Calculated properties

Compound	Symmetry	Case	Theory	Remark	Result	observed
HfSc3N4	Pm-3m, No. 221	-	PBE	-	minimum optical phonon frequency ω_min at the Γ point (imaginary modes negative) 191.9 cm-1	-
Cd2Hg2S3Se	P3m1	+2% biaxial strain in the (10-10) plane	r2SCAN	-	minimum optical phonon frequency ω_min at the Γ point (imaginary modes negative) 21.71 cm-1	-
AlOI	Pmmn	-	PBE+D3(BJ)	-	minimum optical phonon frequency ω_min at the Γ point (imaginary modes negative) 49.80 cm-1; average high-frequency dielectric constant 4.634; static refractive index n(0) averaged over directions 2.153	-
Si	C2/m, No. 12	-	GFN1-xTB (tight binding)	-	minimum optical phonon frequency ω_min at the Γ point (imaginary modes negative) 88.74 cm-1	-
NiZrO3	R3c, No. 161	-	SevenNet-l3i5 (machine-learned potential)	-	minimum optical phonon frequency ω_min at the Γ point (imaginary modes negative) 145.8 cm-1	-
HfCo2	Fd-3m, No. 227	at a pressure of 12 GPa	r2SCAN	-	minimum optical phonon frequency ω_min at the Γ point (imaginary modes negative) 124.1 cm-1	-
BaSrHgAs2	P3m1, No. 156	-	PBE	-	minimum optical phonon frequency ω_min at the Γ point (imaginary modes negative) 49.98 cm-1	-
CdZnSeTe	P3m1, No. 156	-1.5% [1-100] uniaxial strain	Stillinger-Weber (force field)	-	minimum optical phonon frequency ω_min at the Γ point (imaginary modes negative) 68.65 cm-1	-
TiAlCu2	P4mm, No. 99	-	EAM (force field)	doubtful: it relaxed to a cell whose proportions differ from the given one's by over 8%	minimum optical phonon frequency ω_min at the Γ point (imaginary modes negative) 137.6 cm-1	-
Li2PdAl	F-43m, No. 216	-	r2SCAN	-	minimum optical phonon frequency ω_min at the Γ point (imaginary modes negative) 198.7 cm-1	-
fluorite-type NiSi2	-	-1.5% [110] uniaxial strain	PBE	-	minimum optical phonon frequency ω_min at the Γ point (imaginary modes negative) 293.5 cm-1	-
smithsonite (ZnCO3)	-	-2.4% [0001] uniaxial strain	PBEsol	-	minimum optical phonon frequency ω_min at the Γ point (imaginary modes negative) 146.0 cm-1; average high-frequency dielectric constant 3.506; static refractive index n(0) averaged over directions 1.873; n_e − n_o -0.266	unstrained ZnCO3 (R-3c): refractive index 1.7; unstrained ZnCO3 (smithsonite, R-3c): size of the birefringence 0.228 (at 589 nm)